Calculations on Cs2Mo3O9(SeO3) (P63) with DFT-r2SCAN yield a clamped-ion dielectric permittivity ε(∞) of 4.01, a frequency of the lowest Γ-point optical mode of 25 cm^-1, a frequency of the highest optical mode at the Γ point (LO–TO splitting included) of 979 cm^-1 and a mean polar phonon frequency of 90 cm^-1.
With DFT-r2SCAN, we obtain for B2O3 (P32) a clamped-ion dielectric permittivity ε(∞) of 2.94, a minimum optical vibrational frequency of 170 cm^-1, a frequency of the highest optical mode at the Γ point (LO–TO splitting included) of 1417 cm^-1 and a spectral width with ε′ < 0 between 770 and 1250 cm⁻¹ of 162 cm^-1.